Simulation summary

| Formula | Symmetry | Theory | Result |
|---|---|---|---|
| Ta5Mo4Au | P4/mmm | r²SCAN | colour CIELAB (L*) 79; colour CIELAB (a*) 2; colour CIELAB (b*) 5; colour CIELAB (C*) 5 |
| IrPdAl2 | P4/mmm | r²SCAN | computed band gap 0.00 eV |
| Li$_{2}$PaNpO$_{6}$ | R$\bar{3}$, #148 | r²SCAN | sizes of spin moments (with spin-orbit coupling, Np) 1.64 μB; net spin moment (with spin-orbit coupling) 1.80 μB per formula unit |
| LiGd$_{2}$OsO$_{6}$ | P2$_{1}$/c, #14 | r²SCAN | nearest neighbours (Os–O) 1.96 Å; nearest neighbours (Li–O) 2.05 Å; nearest neighbours (Gd–O) 2.28 Å |
| Zr$_{2}$NiPt$_{9}$ | P4/mmm, #123 | r²SCAN | electrons per atom (filled shells, Zr 4d) 2.9; band centre from the Fermi level (filled shells, Zr 4d) -3.75 eV; electrons per atom (filled shells, Ni 3d) 8.5; band centre from the Fermi level (filled shells, Ni 3d) -2.69 eV; electrons per atom (filled shells, Pt 5d) 9.0; band centre from the Fermi level (filled shells, Pt 5d) -3.55 eV |
| Zr$_{9}$Mo$_{4}$Ir | P6$_{3}$/mmc, #194 | r²SCAN | colour CIELAB (L*) 81; colour CIELAB (a*) 1; colour CIELAB (b*) 1; colour CIELAB (C*) 2 |
| PrMg | Pm$\bar{3}$m, #221 | r²SCAN | mean Bader basin volume (Pr) 31.5 Å³; mean Bader basin volume (Mg) 28.9 Å³ |
| TcAlGe | I4mm, #107 | r²SCAN | elastic constant (C11) 351 GPa; elastic constant (C12) 113 GPa; elastic constant (C13) 102 GPa; elastic constant (C33) 370 GPa; elastic constant (C44) 172 GPa; elastic constant (C66) 161 GPa |
| ZrAuZn | P$\bar{6}$m2, #187 | r²SCAN | electrons per atom (filled shells, Zr 4d) 3.4; band centre from the Fermi level (filled shells, Zr 4d) -2.16 eV; electrons per atom (filled shells, Au 5d) 9.6; band centre from the Fermi level (filled shells, Au 5d) -5.25 eV; electrons per atom (filled shells, Zn 3d) 9.9; band centre from the Fermi level (filled shells, Zn 3d) -7.53 eV |
| Co$_{2}$TeSe$_{3}$ | C2/m, #12 | r2SCAN+rVV10 | reflectance (450 nm) 52 %; reflectance (550 nm) 50 %; reflectance (633 nm) 49 %; reflectance (650 nm) 49 % |
| SrNi2F6 | P-31m | r2SCAN+U | mean electron mass 9.90 electron masses |
| La$_{4}$CuGe$_{8}$ | Pmm2, #25 | r²SCAN | mean Bader charge (La) 1.48 e; mean Bader charge (Cu) -0.32 e; mean Bader charge (Ge) -0.70 e |
| C$_{12}$H$_{12}$BN$_{8}$O$_{4}$PbRe | P$\bar{1}$, #2 | r2SCAN+rVV10 | mean Bader basin volume (Pb) 24.2 Å³; mean Bader basin volume (Re) 11.8 Å³; mean Bader basin volume (B) 1.4 Å³; mean Bader basin volume (C) 10.3 Å³; mean Bader basin volume (O) 18.2 Å³; mean Bader basin volume (N) 13.0 Å³ |
| Ti$_{2}$PtCu$_{2}$AuZn$_{2}$ | P$\bar{4}$m2, #115 | r²SCAN | resistivity times mean free path along worst axis 13.9 ×10⁻¹⁶ Ω m² |
| CsTlWCl$_{6}$ | P312, #149 | r2SCAN+U+rVV10 | electrons per atom (filled shells, Cl 3p) 5.5; band centre from the valence band top (filled shells, Cl 3p) -2.74 eV |
| Ti$_{2}$Ni$_{4}$Al$_{3}$ | P$\bar{3}$m1, #164 | r²SCAN | states at the Fermi level per eV per atom of its element (Ti 3d) 1.11; states at the Fermi level per eV per atom of its element (Ni 3d) 0.57; states at the Fermi level per eV per atom of its element (Al 3p) 0.20 |